DFT results

We ran MS2 on MgTiCu$_{4}$ [F$\bar{4}$3m] and found that its DOS within ~0.4 eV of E$_{F}$ is 0.639 states/eV per atom.
We ran PBEsol on Ca$_{2}$Al$_{7}$Ga [C222] and found that its DOS within ~0.4 eV of E$_{F}$ is 0.339 states/eV per atom and its frequency of the highest optical mode at Γ in the computed cell is 403.1 cm-1.
We ran PBEsol on KHg$_{4}$As$_{3}$ [P4/mmm] and found that its DOS within ~0.4 eV of E$_{F}$ is 0.340 states/eV per atom.
When a neutral Fe vacancy (8-fold site) in GdFe$_{5}$ [P6/mmm] (36-atom simulation cell) is calculated with HSE06, the DOS within ~0.4 eV of E$_{F}$ is 0.433 states/eV per atom, the spin polarization around the Fermi energy is -48.49 %, the total spin moment m$_{s}$ of the cell is 29.86 μB and the highest spin moment of any atom is 7.589 μB.
When LaAu$_{6}$Si$_{2}$ [P4/mmm] is calculated with BEEF-vdW, the DOS within ~0.4 eV of E$_{F}$ is 0.378 states/eV per atom.
When La$_{2}$TiZnAs$_{2}$O$_{2}$ [P$\bar{4}$m2] is calculated with r2SCAN, the DOS within ~0.4 eV of E$_{F}$ is 0.487 states/eV per atom.
We ran r2SCAN on MgYAg$_{6}$ [C2/m] and found that its DOS within ~0.4 eV of E$_{F}$ is 0.365 states/eV per atom.
We ran PBEsol on YCu2Zn [Pnma] and found that its DOS within ~0.4 eV of E$_{F}$ is 0.531 states/eV per atom.
We ran vdW-DF2 on Ti-site Sn in Ba$_{3}$Ti$_{2}$O$_{6}$ [I4/mmm] (1/6 substitution) (remark: doubtful: the average over energy may be far from the value at the Fermi level itself, and can even change the other way) and found that its DOS within ~0.4 eV of E$_{F}$ is 0.406 states/eV per atom.
We ran PBEsol on Si-site As in Mg$_{2}$YSi$_{2}$ [P2/m] (1/12 substitution) and found that its DOS within ~0.4 eV of E$_{F}$ is 0.351 states/eV per atom.
When Mo-site Ti in A15 Mo$_{3}$Ir (1/24 substitution) is calculated with TM, the DOS within ~0.4 eV of E$_{F}$ is 1.065 states/eV per atom.
When In-site Ge (14-fold site) in ZrTiPd$_{2}$Cu$_{2}$In$_{2}$ [P$\bar{4}$m2] (1/8 substitution) is calculated with HSE06, the DOS within ~0.4 eV of E$_{F}$ is 0.281 states/eV per atom.
We ran PBEsol on Mg-site In (next to 2 Ag, 6 Au and 6 Mg) in Mg$_{3}$Au$_{2}$Ag$_{2}$ [C2/m] (1/12 substitution) and found that its DOS within ~0.4 eV of E$_{F}$ is 0.276 states/eV per atom.
We ran r2SCAN on CoRh$_{2}$S$_{4}$ [Fd$\bar{3}$m] and found that its DOS within ~0.4 eV of E$_{F}$ is 0.602 states/eV per atom.
We ran vdW-DF-C09 on V$_{4}$SnC$_{2}$Se [P$\bar{6}$m2] and found that its DOS within ~0.4 eV of E$_{F}$ is 0.744 states/eV per atom.
When a neutral Pd antisite on the Bi site (11-fold site) in Pd$_{5}$Bi$_{2}$ [P$\bar{1}$] (28-atom simulation cell) is calculated with N12, the DOS within ~0.4 eV of E$_{F}$ is 0.565 states/eV per atom.
We ran SOGGA11 on Ni$_{2}$AuSn$_{4}$ [C2/m] and found that its DOS within ~0.4 eV of E$_{F}$ is 0.365 states/eV per atom.
When Ga substituting for Sn in Ba3SnN [Pm-3m] (1 in 8) is calculated with HSE06, the DOS within ~0.4 eV of E$_{F}$ is 1.006 states/eV per atom.
We ran r²SCAN+SOC on W substituting for Pt (site 1 of 2) in Pt3Al [I4/mcm] (4.17% W) (remark: doubtful: this method may have relaxed the cell to another structure than the given one) and found that its DOS within ~0.4 eV of E$_{F}$ is 0.498 states/eV per atom.
We ran r²SCAN+SOC on Pd substituting for Pt (6-fold site) in La3Pt4Ga4 [C2/m] (1 in 12) and found that its DOS within ~0.4 eV of E$_{F}$ is 0.467 states/eV per atom.
When Ta-site Mn (next to 6 Ir, 5 Si and 4 Ta) in ZrTa$_{3}$Ir$_{4}$Si$_{4}$ [Pm] (1/6 substitution) is calculated with r2SCAN, the DOS within ~0.4 eV of E$_{F}$ is 0.440 states/eV per atom, the spin polarization around the Fermi energy is 1.82 %, the total spin moment m$_{s}$ of the cell is 3.453 μB and the highest spin moment of any atom is 3.868 μB.
We ran TM on In$_{4}$NAs$_{2}$Sb [R3m] and found that its DOS within ~0.4 eV of E$_{F}$ is 0.123 states/eV per atom.
We ran r²SCAN+SOC on BaMg$_{6}$Al$_{2}$ [P4/mmm] and found that its DOS within ~0.4 eV of E$_{F}$ is 0.405 states/eV per atom.
When P-site Sb (next to 3 Al and 1 In) in InAl$_{5}$N$_{3}$P$_{3}$ [P3m1] (1/12 substitution) is calculated with HSE06, the DOS within ~0.4 eV of E$_{F}$ is 0.054 states/eV per atom.